DFT results

Ti<sub>2</sub>GeWN<sub>6</sub> [Ibca] by r2SCAN meta-GGA -> heat of formation -0.77 eV/atom
VSeF<sub>2</sub> [P-1] by r²SCAN+U+rVV10 -> heat of formation -2.19 eV/atom
TiGa<sub>2</sub>Sn<sub>2</sub> [Pmmn] by r2SCAN meta-GGA -> heat of formation -0.21 eV/atom
Fe<sub>2</sub>ScSbS<sub>5</sub> [P-1] by r²SCAN+rVV10 -> heat of formation -0.92 eV/atom
TiIrBe<sub>2</sub> [Fm-3m] by r2SCAN meta-GGA -> heat of formation -0.60 eV/atom
MnV<sub>11</sub>N<sub>6</sub>H<sub>2</sub> [Cm] by r2SCAN meta-GGA -> heat of formation -0.93 eV/atom
Mg<sub>4</sub>SnO<sub>5</sub> [Cmcm] by r²SCAN+rVV10 -> heat of formation -2.56 eV/atom
Sr<sub>2</sub>Al<sub>2</sub>Se<sub>5</sub> [Pbca] by r2SCAN meta-GGA -> heat of formation -1.66 eV/atom
Cu<sub>2</sub>TiO<sub>3</sub>(SeO<sub>3</sub>) [P-1] by r²SCAN+rVV10 -> heat of formation -1.51 eV/atom
Cs<sub>3</sub>Ag<sub>2</sub>AuBi<sub>2</sub> [C2/m] by r2SCAN meta-GGA -> heat of formation -0.40 eV/atom
Al6MoO12 [R-3] by HSE06 hybrid DFT -> heat of formation -2.82 eV/atom
ScPt<sub>2</sub>Zn [Fm-3m] by r2SCAN meta-GGA -> heat of formation -0.99 eV/atom
CaAg<sub>4</sub>MgO<sub>4</sub> [P2<sub>1</sub>] by r2SCAN meta-GGA -> heat of formation -1.29 eV/atom
SrBeSi [P6<sub>3</sub>/mmc] by r2SCAN meta-GGA -> heat of formation -0.33 eV/atom
MgCoSnS3 [Pnma] by r2SCAN meta-GGA -> heat of formation -0.83 eV/atom
LiAlO2 [I-42d] by r²SCANh -> heat of formation -2.96 eV/atom [experimental value: LiAlO2 (phase not stated): formation enthalpy = -1190 kJ/mol, or -3.083 eV/atom (298 K)]